DFT results

When interstitial Cl near the interface of amorphous HfO2 on amorphous InGaZn4O7 (3.2 Å into the amorphous InGaZn4O7 from interface 2, bonded to 3 Hf + 1 In + 1 Zn at charge +3, bonded to 2 Zn at charge -1, Fermi level at the VBM of amorphous InGaZn4O7, against Cl2 molecules) is calculated with HISS (remark: one site in one model; not converged with the cell's size; not checked against measurements), the E^f (q = +1) is -0.15 eV.

We ran rev-vdW-DF2 on PF₃-precovered Rh(111) (3.0 PF₃ per nm²) with adsorbed CH₂OH (1.01 nm² surface supercell) (remark: this method missed its lab check on clean surfaces) and found that its formation energy taking CH₄(g), H₂O(g) and H₂(g) as reference states is 0.80 eV and its E_ads − E_ads(clean surface), positive if weaker is -0.11 eV.

We ran r2SCAN meta-GGA on a Si vacancy near the interface of HfO₂/SiO₂ on Si (001) (d = 1.7 Å into Si, interface 1, upper Si (001)/SiO₂, 4 Si neighbours bonded to the site, EF = VBM(Si), referenced to Si) (remark: one site in one model; a nearby site is lower; a lower state of another sort isn't counted; the defect moves or rebonds away from this site; includes a wider rearrangement of the stack; not checked against measurements) and found that its E^f (q = +1) is 3.35 eV.

We ran RPBE//rev-vdW-DF2 on atomic O on CO-precovered Mo(321) (9.0 CO/nm²) (1.11 nm² surface supercell) (remark: the same calculation in rev-vdW-DF2 missed its lab check on clean surfaces; the layer rearranges into a higher form than its reference, and a lower one may exist; the layer has a lower arrangement that the search missed; the search may have missed a lower arrangement of the layer) and found that its formation energy with H₂O(g) and H₂(g) as reference states is -0.13 eV.

When a lone iridium atom adsorbed on the (210) plane of its own fcc crystal (Ir) (ideal truncation of the bulk crystal) is calculated with RPBE (remark: not checked against measurements; this ideal face wouldn't be stable in equilibrium), the E_f (relative to bulk) is -0.21 eV.

When interstitial H near the HfO₂/InP(001) interface, the InP being In-terminated (4.5 Å into the InP from interface 2, the lower cation-terminated (001) face of InP against HfO2, bonded to 1 H at charge +1, bonded to 1 In at charge -1, Fermi level at the VBM of InP, against H2 molecules) is calculated with HISS (remark: one site in one model; its depth differs with its charge; not checked against measurements), the E^f (q = -1) is 2.77 eV.

When AlH(CH3) adsorbed on Al-terminated RuAl(100) precovered with 2.5 Me-amd per nm² (1.61 nm² cell, Me-amd: N,N'-dimethylacetamidinate) is calculated with optB88-vdW//rev-vdW-DF2 (remark: the same calculation in rev-vdW-DF2 missed its lab check on clean surfaces), the formation energy with respect to solid Al and gas-phase CH₄ is -0.06 eV.

We ran HSE06 hybrid DFT on V_O containing one H in amorphous Ga_1Sn_2Zn_4O_x (mean over sites, Fermi level at the conduction band minimum, against ½O₂ and ½H₂) (remark: a learned potential made the glass; not checked against measurements) and found that its defect formation energy E^f[X^q] for q = +1 is 3.19 eV.

When interstitial H near the interface of Al2O3 on Ge(001) (0.2 Å into the Ge from interface 1, the upper (001) face of Ge against Al2O3, bonded to 1 O at charge +1, bonded to 1 Ge at charge -1, Fermi level at the VBM of Ge, against H2 molecules) is calculated with HISS (remark: one site in one model; its depth differs with its charge; not checked against measurements), the E^f (q = +1) is -1.15 eV.

When CH₃C(CH₃)NC(CH₃)NCH(CH₂)CH₂ on Al-terminated NiAl(100) is calculated with r²SCAN+rVV10//rev-vdW-DF2 (remark: the same calculation in rev-vdW-DF2 missed its lab check), the formation energy taking CH₄(g), NH₃(g) and H₂(g) as reference states is 5.03 eV.

When interstitial In near the interface of amorphous Al2O3 on amorphous InGaZn4O7 (4.6 Å into the amorphous Al2O3 from interface 1, bonded to 5 O at charge +3, bonded to 1 Al + 3 O at charge +1, Fermi level at the VBM of amorphous InGaZn4O7, against tetragonal In) is calculated with HSE06 hybrid DFT (remark: one site in one model; a hybrid's energy for a metal is a doubtful reference; not checked against measurements), the E^f (q = +1) is -0.76 eV.

We ran HISS on near-interface oxygen vacancy in a-Y₂O₃/a-SiO₂ (at a depth of 0.2 Å in amorphous SiO₂ from interface 1, with 2 Si and 1 Y nearest neighbors, EF = E_VBM of a-Y₂O₃, relative to molecular O₂) (remark: one site in one model; not checked against measurements) and found that its E^f (q = +1) is 4.78 eV and its E^f (q = 0) is 5.80 eV.

We ran optB88-vdW//rev-vdW-DF2 on CCCCC on the (101) face of Al/Cu-terminated θ-CuAl₂ (remark: the same calculation in rev-vdW-DF2 missed its lab check; the surface itself rearranges) and found that its formation energy with CH₄(g) and H₂(g) as reference states is 9.54 eV.

When Ga_Hf point defect close to the interface of amorphous HfO₂ on amorphous InGa₃Zn₂O₈ (0.8 Å into the amorphous HfO2 from interface 2, at a site bonded to 6 O, Fermi level at the VBM of amorphous InGa3Zn2O8, against α-Ga and hcp Hf) is calculated with r2SCAN meta-GGA (remark: one site in one model; not checked against measurements), the E^f (q = +1) is 6.31 eV and the E^f (q = -1) is 6.90 eV.

When As on Al's site near the interface of Al2O3 on cation-terminated In0.5Ga0.5As(001) (3.2 Å into the amorphous Al2O3 from interface 1, the upper cation-terminated (001) face of In0.5Ga0.5As against Al2O3, at a site bonded to 4 O, Fermi level at the VBM of In0.5Ga0.5As, against grey As and fcc Al) is calculated with r2SCAN meta-GGA (remark: one site in one model; not checked against measurements), the E^f (q = +2) is 6.57 eV and the E^f (q = +1) is 7.17 eV.

We ran optB88-vdW//rev-vdW-DF2 on Ni(CO)₃ on Si-terminated NiSi₂(111) with 15.6 Ni atoms per nm² preadsorbed (1.15 nm² surface supercell) (remark: the same calculation in rev-vdW-DF2 missed its lab check on clean surfaces) and found that its formation energy taking Ni(s), CH₄(g), H₂O(g) and H₂(g) as the reference states is 2.98 eV.